Calculated properties

F6 Sr1 Te1 (space group C2/m, monoclinic); SCAN+rVV10; computed direct band gap: 4.727 eV
Cr1 Pd6 Pt1 (space group P4/mmm, tetragonal); r2SCAN; bulk modulus B: 185 GPa
As4 Cr1 Fe2 Mo1 (space group Pm, monoclinic); HISS; net magnetic moment μ: 1.01 μB per atom
hexagonal La2O3 (space group P-3m1), -2% uniaxial strain along [11-20]; PET-OMat-S (machine-learned potential); strain energy per atom: 1.503 meV/atom; uniaxial stress (tension positive): -1.451 GPa
ordered GaSe0.5S0.5 (space group R3m, rhombohedral); r2SCAN+D3(BJ); lowest optical-branch frequency at the BZ center (negative for an imaginary mode): 75.64 cm⁻¹
Ag2 Al2 Cu1 (space group I4/mmm, tetragonal), in the Ag2CuIn2 lattice; vdW-DF3-opt1; DOS near EF (about ±0.2 eV): 0.371 states/eV per atom
C1 Ge1 (space group P3m1, trigonal), at 5 GPa; GFN1-xTB (tight binding); mean atomic volume: 12.1 A^3/atom
Ba1 P1 Ru2 Si1 (space group I4mm, tetragonal); r2SCAN; formation energy per atom: -0.88 eV per atom